Simulation summary

[r²SCAN+rVV10] amorphous HfO2 with 6.7 OH/nm², (ethylcyclopentadienyl)(pyrrolyl)ruthenium adsorbed, 1.19 nm² of surface per supercell (remark: one patch of a glass that a learned potential made): shortest N–Hf distance between the molecule and the surface (N in the molecule, Hf in the surface) = 2.43 Å, Bader charge of the adsorbate = 0.04 e